HSE06 ΔSCF on r2SCAN geometries gives an O atom (of a hydroxyl; neighbours Ga at 1.97 Å (which has 4 O), In at 2.19 Å (6 O); H at 0.969 Å; 0.97 Å from the defect) at interstitial H (charge -1; as a hydroxyl; nearest metals Ga at 2.4 Å, Ga at 2.5 Å, Zn at 2.5 Å, Ga at 2.8 Å and In at 2.8 Å) in melt-quenched amorphous InGaZnO4 (quench rate 3 K/ps) (remark: a learned potential made the glass; the structure isn't a minimum in HSE06; metals trap two of the electrons, and in HSE06 such forms are almost never as stable as charge +1; includes a lasting rearrangement of the glass; without the cell's charged background, about 0.2 eV higher per unit of positive charge) a core-level O 1s binding-energy shift (relative to its element's mean in the defect-free film) of 0.93 eV.